Computed values

GGA-PBEsol gives the band of the twist of SiH2 bonded to C and Ge (mixed with the rock of CH3 bonded to Si; one mode per cell) at the reacting site after the step SiH3CH3(g) → SiH2CH3* + H* (at the two atoms of one dimer (bare Si and bare Ge)) on bare Si(001) slab with the (2×1) reconstruction (cell area 2.4 nm²) (remark: not checked against measurements; the product may have lower forms) an infrared intensity (per cell, field normal to the surface) of 0.2 km/mol. rev-vdW-DF2 gives the band of the antisymmetric deformation of CH3 bonded to Ga (4 modes per cell) at the reacting site after the step O-H* + GaMe3 → O-GaMe2* + CH4 on α-cristobalite SiO2(101) with 4.9 single silanols per nm² (1.6 nm² cell) (remark: not checked against measurements; the product may have lower forms) an infrared intensity (per cell, field normal to the surface) of 4.0 km/mol.